DFT results

1. GeAsSe (P3̄m1, #164), (0001) surface: r2SCAN+rVV10 workfunction 4.72 eV
2. InTiS₂ (indium titanium sulfide) (P6₃/mmc, #194), (0001) surface: DFT-r2SCAN workfunction 3.62 eV
3. Fe-Cu-Zn compound Fe₃Cu₃Zn₂ (P4/mmm, #123), (1 0 3) surface: DFT-r2SCAN workfunction 4.43 eV
4. Bi2In2Te5 (P-3m1), (0001) surface: r2SCAN+rVV10 workfunction 5.02 eV